Computed values

PBEsol run on hafnium zirconium oxide (Hf2Zr2O) (P4/mmm) finished: lowest optical phonon at the zone centre (negative if imaginary) = 114.7 cm⁻¹
SevenNet-l3i5 (machine-learned potential) run on Pu2SOH2 (P-4m2) finished: lowest optical phonon at the zone centre (negative if imaginary) = -321.4 cm⁻¹
PBEsol run on intermetallic SrScAg2Ga2 (P-3m1) finished: lowest optical phonon at the zone centre (negative if imaginary) = 74.07 cm⁻¹
r2SCAN run on intermetallic TaPd2Cu (I4/mmm) finished: lowest optical phonon at the zone centre (negative if imaginary) = 141.0 cm⁻¹
SevenNet-0 (machine-learned potential) run on RbTlSc2Te4 (P-6m2) finished: lowest optical phonon at the zone centre (negative if imaginary) = 24.22 cm⁻¹
SevenNet-0 (machine-learned potential) run on ordered MgZnZr0.5Ti0.5Ir (P-4m2) finished: lowest optical phonon at the zone centre (negative if imaginary) = -35.89 cm⁻¹
PBEsol run on CsBaAs (P-62m) finished: lowest optical phonon at the zone centre (negative if imaginary) = -50.01 cm⁻¹
HSE06 run on Ta4Nb3 (P6/mmm) finished: lowest optical phonon at the zone centre (negative if imaginary) = 82.20 cm⁻¹
PBEsol run on SrCuGe3 (I4mm) finished: lowest optical phonon at the zone centre (negative if imaginary) = 95.29 cm⁻¹
PBEsol run on intermetallic Ca4CdPb2 (R-3m) finished: lowest optical phonon at the zone centre (negative if imaginary) = 52.51 cm⁻¹
PET-OMat-S (machine-learned potential) run on Mn3Ba2Sb2O2 (I4/mmm) (remark: doubtful: it relaxed to a cell whose proportions differ from the given one's by over 8%) finished: lowest optical phonon at the zone centre (negative if imaginary) = 55.44 cm⁻¹
SevenNet-l3i5 (machine-learned potential) run on intermetallic Ta2CoAl3 (R-3m) finished: lowest optical phonon at the zone centre (negative if imaginary) = 70.20 cm⁻¹
PBEsol run on ordered Ta0.5Nb0.5N (Imm2), -3% (001) biaxial strain, out-of-plane dimension fixed finished: lowest optical phonon at the zone centre (negative if imaginary) = 208.3 cm⁻¹
PBEsol run on Pb2CdSnTe4 (R-3m) finished: lowest optical phonon at the zone centre (negative if imaginary) = 40.73 cm⁻¹
PBEsol run on yttrium tin nitride (Y3SnN) (Pm-3m) finished: lowest optical phonon at the zone centre (negative if imaginary) = 115.0 cm⁻¹
SevenNet-l3i5 (machine-learned potential) run on CaHgPH (P63mc) finished: lowest optical phonon at the zone centre (negative if imaginary) = 46.20 cm⁻¹